First-principles data

Calculations on Al1 Cu1 Ni1 Ti1 [No. 44] with DFT (PBEsol) yield a V/N of 12.8 Å^3/atom.
With r2SCAN+SOC, we obtain for a neutral Pd vacancy (site 1 of 5) in Y3TaPd12 [P4/mmm] (32-atom cell, from the pure elements) (remark: doubtful: it includes the strain energy of another functional's geometry) a formation energy of 1.74 eV.
Calculations on substitutional Mg on the Ag site (Mg_Ag) in Ag2 Mo1 Pd9 [No. 123] (1-in-4 replacement) with HSE06 hybrid DFT yield an electronic DOS in a window of about ±0.4 eV centered on the Fermi energy of 0.580 states/eV per atom.
With r2SCAN+SOC, we obtain for Pt4Sn [Imma] a calculated band gap of 0.00 eV.